Computed values

* H2Se adsorbate on a bare m-HfO2(-111) slab, associative (non-dissociative) adsorption at 0.76 nm⁻²: HSE06-D3//r2SCAN+rVV10 (remark: not checked against measurements; at best metastable, as a reacted form is lower in r2SCAN+rVV10) adsorption energy (negative if bound) -0.76 eV
* amorphous In-Ga-Zn oxide (In:Ga:Zn = 2:1:2), Zn atom (bonded to 4 O; 2.61 Å from the defect) at an O vacancy (charge +2; the missing O was bonded to 2 In and 1 Zn; nearest metals In at 2.3 Å, Zn at 2.6 Å, Zn at 2.8 Å, In at 2.9 Å and Zn at 3.2 Å): r2SCAN meta-GGA (remark: not checked against measurements; a learned potential made the glass; without the cell's charged background, about 0.2 eV higher per unit of positive charge; with the core hole its sign may differ) initial-state zinc 1s core-electron binding energy minus its mean value in the film without defects 0.28 eV, Zn 1s binding energy shift in the initial-state approximation, relative to the same atom without the defect 0.01 eV
* bare Cu(111), O atom (bonded to C and Ge, and to Cu of the surface; O-C 1.43 Å, O-Ge 1.87 Å, O-surface Cu 2.04 Å) of intact adsorbed Ge(OMe)4, coverage 1.14 per nm²: PBEsol ΔSCF on r2SCAN+rVV10 geometries (remark: not checked against measurements; at best metastable, as a reacted form is lower) core-level O 1s binding-energy shift (relative to O bonded to C and Ge in gaseous Ge(OMe)4, after adding the adsorbate-free surface's work function) -1.79 eV
* hafnon (hafnium silicate), Sc_Hf defect, charge 0, spin 1/2, about C1 symmetry, nucleus: O with 1 Si at 1.59 Å, 1 Hf at 2.16 Å and 1 Sc at 2.31 Å, 2.52 Å from the atom with the most spin: HSE06 hybrid DFT (remark: a lower, rearranged state exists) ¹⁷O Fermi contact term -6.20 MHz, uniaxial hyperfine constant b of the oxygen-17 nucleus (A∥ = a + 2b) -10.5 MHz, oxygen-17 quadrupole coupling constant (QCC) 3.44 MHz, quadrupolar asymmetry parameter ηQ 0.87, spin-up minus spin-down electron count in the atom's Voronoi cell 0.059 electrons, s-orbital spin population in the atom's PAW sphere 0.001 electrons
* fluorinated (-111)-oriented slab of monoclinic ZrO2 with 18.0 × 10¹⁴ fluorine atoms per cm², reaction Zr* + F* + NH3(g) → Zr(NH2)* + HF(g) at a top Zr atom (originally bonded to 6 F; already out on the surface, 6.4 Å from its lattice site), rebuilt surface, 1.33 nm² simulation cell: r2SCAN+rVV10 (remark: not checked against measurements; includes a rearrangement of the surface; the surface has many rebuilt forms, and lower ones may exist; the surface is metastable, as it has a lower form) energy of reaction for ligand uptake 0.76 eV
* AlAs (F-43m) with Si on 6.25% of the As sites (1.4×10²¹ cm⁻³), periodic array of neutral dopants, at the undoped r2SCAN lattice, no spin-orbit coupling: LAK on r2SCAN geometries (remark: the same calculation in HSE06 missed its lab check) calculated bandgap shift of the undoped host with the same number of holes and a uniform compensating background 0.042 eV, optical mass m_opt with the acceptors replaced by host atoms and jellium at the same hole count 0.598 m_0, unscreened Drude plasma frequency of the pure host with equivalent jellium-compensated hole doping 1.77 eV
* InAlP2 (P-4m2) with 6.25% Si substitution for P (1.4×10²¹ cm⁻³), ordered alloy phase, periodic dopants in the neutral charge state, undoped r2SCAN lattice vectors, spin-orbit effects omitted: HSE06 on r2SCAN geometries (remark: not checked against measurements; unreliable, as the coarse k-mesh may polarize the carriers falsely; its carriers are neither clearly free nor bound) minority-spin CBM minus majority-spin CBM 0.025 eV
* rearranged clean β-Si3N4(0001) + 4.7 adsorbed HF per nm², A = 1.50 nm² per surface cell: r2SCAN+rVV10 (remark: a rebuilt layer, which a real surface needn't reach; from a provisional projection) mean F-Si ICOHP for added F bonded to 1 Si -8.88 eV, ⟨ICOBI⟩(F–Si), added F, CN_Si = 1 0.66
* Ir(111), with a quarter layer of O in fcc hollows (2×2), Cl atom (bonded to Ir of the surface) of reacted TaCl5 (split into Cl4Ta (on Ir and O) and Cl (on Ir)), coverage 0.98 per nm²: PBEsol ΔSCF on r2SCAN+rVV10 geometries (remark: not checked against measurements; other products may be lower) ΔEB(Cl 2p3/2) + Φ(adsorbate-free surface), relative to the average over 5 Cl bonded to Ta in gaseous TaCl5 -3.26 eV
* cyclo[CH(CH3)CH2CH2CH2CH2]* splitting into cyclo[C(CH3)CH2CH2CH2CH2]* and H* on Si-terminated HfSi(210) (lattice axes b < c < a): r2SCAN+rVV10//rev-vdW-DF2 (remark: not checked against measurements) surface reaction energy ΔE, each adsorbate in its own cell 0.53 eV
* F-terminated amorphous Al2O3 (7.2 F nm⁻²), reacted CF2 (split into CF (on Al and O) and F (on Al)), at a coverage of 0.90/nm²: r2SCAN on r2SCAN+rVV10 geometries (remark: one small patch, and a learned potential made the glass; the surface is metastable, as it has a lower form; other products may be lower) vacuum level with the adsorbate relative to that of the adsorbate-free surface 0.42 eV
* bare Ge(100) p(2×2) surface with tilted dimers, C atom (in CH3; bonded to 3 H, and to Ge of the surface) of the adsorbed product of the step InMe3 → InMe2* + Me*, at a coverage of 0.78/nm²: r2SCAN on r2SCAN+rVV10 geometries (remark: the product may have lower forms) Bader charge on C in the ground state -0.30 e, Bader charge of C with the core hole (hole charge included) -1.20 e, change in adsorbate Bader electron population from the ground state to the core-hole state (overestimates electron transfer) 0.42